Computed values

We ran r2SCAN meta-GGA on Cu$_{2}$AsSe$_{4}$ (P-42m) and found that its color coordinate L* is 56, its a* is 8, its b* (CIELAB color) is -4 and its chroma C* is 9. We ran r2SCAN meta-GGA on Sr$_{2}$Pd$_{2}$Ga$_{3}$ (C2/m) and found that its color coordinate L* is 77, its a* is 2, its b* (CIELAB color) is 3 and its chroma C* is 3. We ran r2SCAN meta-GGA on La$_{2}$ScPt$_{3}$Ge$_{4}$ (P-4m2) and found that its color coordinate L* is 73, its a* is 4, its b* (CIELAB color) is -1 and its chroma C* is 4. We ran r2SCAN meta-GGA on Sr$_{3}$Mg$_{2}$Al$_{9}$ (Immm) and found that its color coordinate L* is 83, its a* is -1, its b* (CIELAB color) is -3 and its chroma C* is 3. We ran r2SCAN meta-GGA on Ni2PtCu (Cmmm) and found that its color coordinate L* is 84, its a* is 1, its b* (CIELAB color) is 4 and its chroma C* is 4. We ran r2SCAN meta-GGA on LaIrPdSi$_{2}$ (I-4m2) and found that its color coordinate L* is 76, its a* is -4, its b* (CIELAB color) is 13 and its chroma C* is 13. When Mg$_{3}$ZrRh$_{4}$ (R-3m) is calculated with r2SCAN meta-GGA, the color coordinate L* is 77, the a* is 0.00, the b* (CIELAB color) is 1 and the chroma C* is 1. When Ca$_{5}$Pd$_{2}$Au$_{2}$ (Cmce) is calculated with r2SCAN meta-GGA, the color coordinate L* is 80, the a* is 0.00, the b* (CIELAB color) is 14 and the chroma C* is 14.